formula; symmetry; theory; result
Ti₂CrPt; P4/mmm; r2SCAN; "mean net atomic charge of Ti from Bader analysis 1.23 e; mean net atomic charge of Cr from Bader analysis -0.77 e; mean net atomic charge of Pt from Bader analysis -1.69 e"
Hg2CdTe3; Cc; r²SCAN+rVV10; "mean net atomic charge of Hg from Bader analysis 0.18 e; mean net atomic charge of Cd from Bader analysis 0.59 e; mean net atomic charge of Te from Bader analysis -0.31 e"
SbAsO₄; P2₁/c; r2SCAN; "mean net atomic charge of Sb from Bader analysis 2.12 e; mean net atomic charge of As from Bader analysis 2.82 e; mean net atomic charge of O from Bader analysis -1.24 e"
BaZr₂S₄; Cmcm; r2SCAN; "mean net atomic charge of Ba from Bader analysis 1.46 e; mean net atomic charge of Zr from Bader analysis 1.94 e; mean net atomic charge of S from Bader analysis -1.33 e"
Ga7AlSb8; F-43m; r²SCAN+rVV10; "mean net atomic charge of Ga from Bader analysis 0.37 e; mean net atomic charge of Al from Bader analysis 1.81 e; mean net atomic charge of Sb from Bader analysis -0.55 e"
NpTaO6; C2/m; r2SCAN; "mean net atomic charge of Np from Bader analysis 3.05 e; mean net atomic charge of Ta from Bader analysis 3.07 e; mean net atomic charge of O from Bader analysis -1.02 e"
ordered NiGa₀.₇₅Al₀.₂₅; R3; r2SCAN; "mean net atomic charge of Ni from Bader analysis -0.67 e; mean net atomic charge of Ga from Bader analysis 0.27 e; mean net atomic charge of Al from Bader analysis 1.87 e"
V₂MoMn; Fm3̄m; r2SCAN; "mean net atomic charge of V from Bader analysis 0.64 e; mean net atomic charge of Mo from Bader analysis -0.80 e; mean net atomic charge of Mn from Bader analysis -0.49 e"
La₄CuNiO₈; C2/m; r²SCAN+U; "mean net atomic charge of La from Bader analysis 2.11 e; mean net atomic charge of Cu from Bader analysis 1.13 e; mean net atomic charge of Ni from Bader analysis 1.27 e; mean net atomic charge of O from Bader analysis -1.35 e"
CaBe2P2; P-3m1; r2SCAN; "mean net atomic charge of Ca from Bader analysis 1.42 e; mean net atomic charge of Be from Bader analysis 1.61 e; mean net atomic charge of P from Bader analysis -2.32 e"
Y₃Pd₂Zn; P4/mmm; r2SCAN; "mean net atomic charge of Y from Bader analysis 1.59 e; mean net atomic charge of Pd from Bader analysis -1.72 e; mean net atomic charge of Zn from Bader analysis -1.34 e"
LuScIn; P63/mmc; r2SCAN; "mean net atomic charge of Lu from Bader analysis 1.03 e; mean net atomic charge of Sc from Bader analysis 1.26 e; mean net atomic charge of In from Bader analysis -2.29 e"
YIr₄B₄; P4₂/n; r2SCAN; "mean net atomic charge of Y from Bader analysis 1.89 e; mean net atomic charge of Ir from Bader analysis -0.63 e; mean net atomic charge of B from Bader analysis 0.16 e"
BaMgBiH; P3m1; r²SCAN+rVV10; "mean net atomic charge of Ba from Bader analysis 1.34 e; mean net atomic charge of Mg from Bader analysis 1.52 e; mean net atomic charge of Bi from Bader analysis -2.05 e; mean net atomic charge of H from Bader analysis -0.81 e"
CaFe2O4; Pmmn; r²SCAN+U; "mean net atomic charge of Ca from Bader analysis 1.61 e; mean net atomic charge of Fe from Bader analysis 1.88 e; mean net atomic charge of O from Bader analysis -1.34 e"
Ba₅Bi₅Sb₂; C2/m; r²SCAN+rVV10; "mean net atomic charge of Ba from Bader analysis 1.26 e; mean net atomic charge of Bi from Bader analysis -0.92 e; mean net atomic charge of Sb from Bader analysis -0.84 e"
LiHF; Fmmm; r²SCAN+rVV10; "mean net atomic charge of Li from Bader analysis 0.91 e; mean net atomic charge of H from Bader analysis 0.00 e; mean net atomic charge of F from Bader analysis -0.91 e"
C₁₃H₅ClO₉Ru₃; P1̄; r²SCAN+rVV10; "mean net atomic charge of Ru from Bader analysis 0.81 e; mean net atomic charge of H from Bader analysis 0.06 e; mean net atomic charge of C from Bader analysis 0.65 e; mean net atomic charge of O from Bader analysis -1.19 e; mean net atomic charge of Cl from Bader analysis -0.53 e"
Ca₄Ni₄Sn₃; Cmcm; r2SCAN; "mean net atomic charge of Ca from Bader analysis 1.35 e; mean net atomic charge of Ni from Bader analysis -0.70 e; mean net atomic charge of Sn from Bader analysis -0.87 e"
PbZnP₂O₇; P2₁/c; r2SCAN; "mean net atomic charge of Pb from Bader analysis 1.57 e; mean net atomic charge of Zn from Bader analysis 1.44 e; mean net atomic charge of P from Bader analysis 3.87 e; mean net atomic charge of O from Bader analysis -1.54 e"
CuNbO₃; P2₁/c; r2SCAN; "mean net atomic charge of Cu from Bader analysis 0.84 e; mean net atomic charge of Nb from Bader analysis 2.80 e; mean net atomic charge of O from Bader analysis -1.21 e"
Sr2PbMnO6; P21/c; r²SCAN+U; "mean net atomic charge of Sr from Bader analysis 1.62 e; mean net atomic charge of Pb from Bader analysis 2.13 e; mean net atomic charge of Mn from Bader analysis 2.02 e; mean net atomic charge of O from Bader analysis -1.23 e"
Cu₄Au₃Al; P4/mmm; r2SCAN; "mean net atomic charge of Cu from Bader analysis -0.04 e; mean net atomic charge of Au from Bader analysis -0.52 e; mean net atomic charge of Al from Bader analysis 1.75 e"
AgPdSe₄; P2/c; r2SCAN; "mean net atomic charge of Ag from Bader analysis 0.38 e; mean net atomic charge of Pd from Bader analysis 0.22 e; mean net atomic charge of Se from Bader analysis -0.15 e"